Calculated properties

DFT-LDA gives Ba$_2$MgZnGe$_2$ in P$\bar{4}$m2 a mean atomic volume of 25.5 Å³ per atom.
TM predicts that RbCdIrBr$_5$Cl in P1 (remark: doubtful) has a hole eff. mass (directional harmonic avg.) of 2.417 m0.
HSE06 hybrid DFT predicts that BaPd$_3$Ga$_2$ in P6/mmm has a stiffness matrix element C33 of 177.9 GPa, a stiffness matrix element C44 of 39.79 GPa, a Poisson's ratio (Voigt–Reuss–Hill average) of 0.321, a polycrystalline longitudinal sound velocity of 4.128 km/s, a shear sound speed (polycrystalline) of 2.119 km/s and an elastic Debye temperature θ$_D$ of 262.8 K.
HSE06 hybrid DFT gives Ti$_3$Si$_4$C$_7$ in R3m (ε$_{biax}$ = +2% in the (10$\bar{1}$0) plane, all other strains zero) a theoretical E$_{gap}$ of 1.33 eV.
DFT (PBEsol) gives GaAlB$_3$N$_5$ in R3m (remark: without LO-TO splitting) a highest-frequency Γ mode without LO–TO splitting of 1216 cm^-1.
HSE06 hybrid DFT predicts that infinite-layer LaNiO$_2$ (ε$_{biax}$ = -2.4% in the (001) plane, all other strains zero) has a theoretical E$_{gap}$ of 0.00 eV.
RPA@r2SCAN predicts that W$_2$C in R$\bar{3}$m has an enthalpy of formation of 0.00 eV atom⁻¹. Experimentally, W2C (phase not stated) has a formation enthalpy of -6.3 kcal/mol (298 K, combustion calorimetry).
r2SCAN meta-GGA gives LaY$_2$Fe$_3$Si$_6$ in C2/m a mean atomic volume of 16.9 Å³ per atom.
DFT-LDA gives Au$_2$AgGa in P4/mmm (fixed Pd$_2$AgGa cell) a N(E) within ~0.2 eV of E$_F$ of 0.254 states/eV per atom and an avg. Fermi velocity v$_F$ of 10.69 10⁵ m/s.
LDA (VWN) predicts that Ca$_2$PtIn in P4/mmm (remark: doubtful) has an avg. Fermi velocity v$_F$ of 6.115 10⁵ m/s.
DFT (PBEsol) gives Mg5SSeTe3 in #160 ([0001] axis strained uniaxially by +0.8%) a static ε$_r$ of 8.0.
PET-OMAD-S+D3(BJ) (machine-learned potential) gives Cu2GaBS4 in I-4 a wavenumber of the lowest-lying optical phonon at the Brillouin zone centre (negative if imaginary) of 82.88 cm^-1.